Simulation summary

## Mg5PdSn (P4/mmm, #123)
PET-MAD-S 1.6 (machine-learned potential) results
elastic stiffness coefficient c44: 38.40 GPa
ν_VRH: 0.257
longitudinal wave speed c_L in a polycrystal: 4.829 km s⁻¹
v_t (polycrystal): 2.761 km s⁻¹
Debye characteristic temperature from elastic data: 330.7 K

## MgTiPdIn (F-43m, #216)
HSE results
elastic stiffness coefficient c44: 56.89 GPa
ν_VRH: 0.368

## Nb3CrMo4 (P4/mmm)
PET-OMat-S (machine-learned potential) results
elastic stiffness coefficient c44: 50.55 GPa
ν_VRH: 0.361
longitudinal wave speed c_L in a polycrystal: 5.838 km s⁻¹
v_t (polycrystal): 2.722 km s⁻¹
Debye characteristic temperature from elastic data: 360.9 K

## LaZrSbO6 (P312)
MACE-MPA-0 (machine-learned potential) results
elastic stiffness coefficient c44: 48.79 GPa
ν_VRH: 0.313
longitudinal wave speed c_L in a polycrystal: 5.833 km s⁻¹
v_t (polycrystal): 3.043 km s⁻¹
Debye characteristic temperature from elastic data: 411.8 K

## CsNaHgTe2 (I-4m2)
PET-OMat-S (machine-learned potential) results
elastic stiffness coefficient c44: 6.29 GPa
ν_VRH: 0.271
longitudinal wave speed c_L in a polycrystal: 2.159 km s⁻¹
v_t (polycrystal): 1.211 km s⁻¹
Debye characteristic temperature from elastic data: 119.5 K

## BaGaSb (P3m1)
GGA-PBEsol results
elastic stiffness coefficient c44: 33.14 GPa
ν_VRH: 0.266
longitudinal wave speed c_L in a polycrystal: 3.394 km s⁻¹
v_t (polycrystal): 1.918 km s⁻¹
Debye characteristic temperature from elastic data: 202.2 K

## Ca3Mg3In2 (P-62m)
PET-OMAD-S (machine-learned potential) results
elastic stiffness coefficient c44: 25.05 GPa
ν_VRH: 0.292
longitudinal wave speed c_L in a polycrystal: 3.985 km s⁻¹
v_t (polycrystal): 2.160 km s⁻¹
Debye characteristic temperature from elastic data: 234.5 K

## Ga6PSb5 (P3m1, #156)
PET-MAD-S 1.6 (machine-learned potential) results
elastic stiffness coefficient c44: 27.76 GPa
ν_VRH: 0.243
Vickers hardness H_V from an empirical formula: 4.913 GPa
longitudinal wave speed c_L in a polycrystal: 4.237 km s⁻¹
v_t (polycrystal): 2.470 km s⁻¹
Debye characteristic temperature from elastic data: 270.4 K

## HfTi2SiC4 (P3m1, #156)
SevenNet-0 (machine-learned potential) results
remark: doubtful: it relaxed to a cell whose proportions differ from the given one's by over 8%
elastic stiffness coefficient c44: 67.53 GPa
ν_VRH: 0.387
longitudinal wave speed c_L in a polycrystal: 6.314 km s⁻¹
v_t (polycrystal): 2.709 km s⁻¹
Debye characteristic temperature from elastic data: 389.8 K

## TiTeHI (R3m, #160)
PET-OMat-S+D3(BJ) (machine-learned potential) results
elastic stiffness coefficient c44: 14.41 GPa
ν_VRH: 0.238

## Mg3Zn3S4Te2 (P3m1)
PET-OMat-S (machine-learned potential) results
elastic stiffness coefficient c44: 15.75 GPa
ν_VRH: 0.318
longitudinal wave speed c_L in a polycrystal: 4.553 km s⁻¹
v_t (polycrystal): 2.354 km s⁻¹
Debye characteristic temperature from elastic data: 268.8 K

## RuIr2Cu (P4/mmm, #123)
PET-OMat-S (machine-learned potential) results
elastic stiffness coefficient c44: 160.5 GPa
ν_VRH: 0.268
longitudinal wave speed c_L in a polycrystal: 5.169 km s⁻¹
v_t (polycrystal): 2.911 km s⁻¹
Debye characteristic temperature from elastic data: 402.6 K

## Ca4SSe3 (P4/mmm, #123)
PET-OMAD-S (machine-learned potential) results
elastic stiffness coefficient c44: 26.55 GPa
ν_VRH: 0.228
longitudinal wave speed c_L in a polycrystal: 5.176 km s⁻¹
v_t (polycrystal): 3.071 km s⁻¹
Debye characteristic temperature from elastic data: 348.5 K

## Lu6WS12 (R-3, #148)
GGA-PBEsol results
elastic stiffness coefficient c44: 27.20 GPa

## ZrPtCu2 (P4/mmm, #123)
SevenNet-l3i5 (machine-learned potential) results
elastic stiffness coefficient c44: 40.97 GPa
ν_VRH: 0.365
longitudinal wave speed c_L in a polycrystal: 3.945 km s⁻¹
v_t (polycrystal): 1.819 km s⁻¹
Debye characteristic temperature from elastic data: 244.8 K

## Ga5PBi3Sb (R3m)
PET-OMAD-S (machine-learned potential) results
elastic stiffness coefficient c44: 18.85 GPa
ν_VRH: 0.303
longitudinal wave speed c_L in a polycrystal: 3.353 km s⁻¹
v_t (polycrystal): 1.781 km s⁻¹
Debye characteristic temperature from elastic data: 193.9 K